Simulation summary

* amorphous SiO2 with 4.1 OH per nm², N atom (in a molecule with no bond to the surface; bonded to 2 H and C; accepting an H bond from O, donating an H bond to O) of intact adsorbed MeNH2, coverage 0.69 per nm²: r2SCAN+rVV10 (remark: one small patch, and a learned potential made the glass; the surface is metastable, as it has a lower form) d(N–H) 1.02 Å, d(N–C) 1.47 Å, H-to-acceptor distance in the hydrogen bond received from oxygen 1.47 Å, H-to-acceptor separation in the H bond donated to oxygen 2.08 Å, height relative to the topmost heavy atom of the surface before adsorption -0.5 Å
* bare Cu(111), N atom (in a molecule with no bond to the surface; bonded to H and 2 C) of intact adsorbed pyrrole, coverage 1.14 per nm²: r2SCAN+rVV10 d(N–H) 1.01 Å, d(N–C) 1.37 Å, height relative to the topmost heavy atom of the surface before adsorption 2.8 Å
* Si$_{0.5}$Ge$_{0.5}$(100)-p(2×2) (clean, asymmetric-dimer model), N atom (bonded to 2 H and N, and to Si of the surface) of intact adsorbed N2H4, coverage 0.82 per nm²: r2SCAN+rVV10 (remark: one random arrangement of the alloy) d(N–H) 1.02 Å, r(N-N) 1.46 Å, interatomic distance of the N-Si bond (adsorbate to substrate) 1.94 Å, height relative to the topmost heavy atom of the surface before adsorption 1.1 Å
* NH/TiN(111) (1 ML, bulk-continuation N sites), surface N atom (bonded to H and 3 Ti, and to Al of the adsorbate; 0.2 Å above the adsorbate-free surface's top heavy atom) beside the adsorbed product of the step N-H* + AlMe2(OiPr) → N-AlMe(OiPr)* + CH4, coverage 1.08 per nm²: r2SCAN+rVV10 (remark: an idealized termination; the product may have lower forms) d(N–H) 1.02 Å, shortest N–Ti bond length 2.10 Å, longest N-Ti bond distance 2.31 Å, N–Al bond length to the adsorbate 2.00 Å